When W on the Ti site (13-fold site) in ordered Zr0.5Ti1.5Ru in P4/mmm (1 in 12) is calculated with DFT (PBEsol), the electronic density of states near the Fermi level (within about 0.4 eV) is 0.723 states/eV per atom.

When Au substituting for Pd (site 1 of 4) in MoPd9Ag2 in P4/mmm (1 in 18) is calculated with hybrid DFT (HSE06), the electronic density of states near the Fermi level (within about 0.4 eV) is 0.597 states/eV per atom.

We ran hybrid DFT (HSE06) on Ti3In in P4/mmm and found that its electronic density of states near the Fermi level (within about 0.4 eV) is 0.731 states/eV per atom.

We ran r²SCAN+SOC on Cd substituting for Ag in Ca3Ag2Al7 in R-3m (1 in 8) and found that its electronic density of states near the Fermi level (within about 0.4 eV) is 0.356 states/eV per atom.

When Ge substituting for Bi in Ag4BiSb in F-43m (1 in 4) is calculated with r²SCAN+SOC, the electronic density of states near the Fermi level (within about 0.4 eV) is 0.382 states/eV per atom.

When Fe8Co7Ni in I4/mmm is calculated with r²SCAN+rVV10, the electronic density of states near the Fermi level (within about 0.4 eV) is 0.579 states/eV per atom, the spin polarization P close to the Fermi level is -54.18 % and the maximum spin magnetic moment on a single atom is 3.111 μB.

We ran HSE03 on a neutral vacant N site (site 2 of 6) in Zr2Ti3NbN6 in Pmm2 (48-atom cell) and found that its electronic density of states near the Fermi level (within about 0.4 eV) is 0.348 states/eV per atom.

When SrLaIr2Ga2 in P-3m1 is calculated with hybrid DFT (HSE06), the electronic density of states near the Fermi level (within about 0.4 eV) is 0.493 states/eV per atom.

We ran DFT (r2SCAN) on a neutral H interstitial in Ta3TiC3Si in Cm (24-atom cell) (remark: doubtful: this method may have relaxed the cell to another structure than the given one) and found that its electronic density of states near the Fermi level (within about 0.4 eV) is 0.282 states/eV per atom.

We ran DFT (PBEsol) on Y on the Ca site in Ca2Pd3Ag in R-3m (12.5% Y) and found that its electronic density of states near the Fermi level (within about 0.4 eV) is 0.429 states/eV per atom.

When Mg2ScZn in F-43m is calculated with DFT (LDA), the electronic density of states near the Fermi level (within about 0.4 eV) is 0.443 states/eV per atom.

We ran BEEF-vdW on Si on the Ga site in CrCo2Ga Heusler alloy (1 in 8) and found that its electronic density of states near the Fermi level (within about 0.4 eV) is 0.951 states/eV per atom, its spin polarization P close to the Fermi level is 79.61 %, its total spin moment m_s of the cell is 25.16 μB and its maximum spin magnetic moment on a single atom is 1.811 μB.

We ran DFT (r2SCAN) on Mg4La2PtCu in Amm2 and found that its electronic density of states near the Fermi level (within about 0.4 eV) is 0.560 states/eV per atom.

We ran hybrid DFT (HSE06) on Pd7SiAl8 in Cmmm (middle pair) and found that its electronic density of states near the Fermi level (within about 0.4 eV) is 0.212 states/eV per atom.

When a neutral vacant Ge site (site 1 of 4) in ScMn6GaGe5 in P-6m2 (39-atom cell) is calculated with DFT (r2SCAN), the electronic density of states near the Fermi level (within about 0.4 eV) is 0.513 states/eV per atom, the spin polarization P close to the Fermi level is -35.59 % and the maximum spin magnetic moment on a single atom is 2.752 μB.

We ran vdW-DF-C09 on I on the Se site in MgCu2SnSe4 in P-42m (12.5% I) and found that its electronic density of states near the Fermi level (within about 0.4 eV) is 0.212 states/eV per atom.